{"compound": "ordered Sn0.25Ge0.75S0.75Te0.25", "space_group": "Pm", "method": "GLLB-SC", "hole mass (harmonic mean over directions) [m_e]": 0.879}
{"compound": "ordered BaGaAlSe1.5S2.5", "space_group": "P1", "method": "r²SCAN", "hole mass (harmonic mean over directions) [m_e]": 0.761, "highest zone-centre vibration of the computed cell [cm⁻¹]": 467.4, "energy of mixing from BaGaAlS4 and BaGaAlSe4 in the P4/nbm structure [meV/atom]": 5.525}
{"compound": "Zr2SnSSe5", "space_group": "P3m1", "method": "GAM", "hole mass (harmonic mean over directions) [m_e]": 0.301}
{"compound": "ordered Cs0.2Rb0.8Cl", "space_group": "Immm", "method": "PBEsol", "remark": "doubtful", "hole mass (harmonic mean over directions) [m_e]": 1.485}
{"compound": "half-Heusler TaPtGa", "method": "vdW-DF3-opt1", "remark": "doubtful", "hole mass (harmonic mean over directions) [m_e]": 0.241}
{"compound": "SrZrSi2O7", "space_group": "C2", "method": "r²SCAN", "hole mass (harmonic mean over directions) [m_e]": 2.696}
{"compound": "Ca2HgP2", "space_group": "I4/mmm", "method": "BLYP", "hole mass (harmonic mean over directions) [m_e]": 0.409, "elastic constant C11 [GPa]": 80.69, "elastic constant C12 [GPa]": 17.52, "elastic constant C13 [GPa]": 5.89, "elastic constant C33 [GPa]": 98.98}
{"compound": "Ba2RhVO6", "space_group": "Fm-3m", "method": "r²SCAN", "remark": "doubtful", "hole mass (harmonic mean over directions) [m_e]": 2.179}
{"compound": "ordered Au3Ta0.5Nb0.5S4", "space_group": "P-4m2", "method": "BLYP", "hole mass (harmonic mean over directions) [m_e]": 0.637}
{"compound": "CaTlInBr3Cl", "space_group": "Cm", "method": "r²SCAN", "remark": "doubtful", "hole mass (harmonic mean over directions) [m_e]": 2.053}
{"compound": "ZrTiSnS6", "space_group": "P3m1", "method": "LDA", "hole mass (harmonic mean over directions) [m_e]": 0.816}
{"compound": "TiGeP2O", "space_group": "Cc", "method": "WC", "remark": "doubtful: this method may have relaxed the cell to another structure than the given one", "hole mass (harmonic mean over directions) [m_e]": 0.326}
{"compound": "In2BiSbSe4Te2", "space_group": "Cm", "method": "HLE17", "hole mass (harmonic mean over directions) [m_e]": 0.517}
{"compound": "Ba2Lu2O5", "space_group": "P4/mmm", "method": "LDA", "remark": "doubtful", "hole mass (harmonic mean over directions) [m_e]": 0.921}
{"compound": "Pt4I3Br5", "space_group": "P1", "method": "MGGAC", "remark": "doubtful", "hole mass (harmonic mean over directions) [m_e]": 2.228}
{"compound": "CaGaH5", "space_group": "F-43m", "method": "LDA", "hole mass (harmonic mean over directions) [m_e]": 0.551}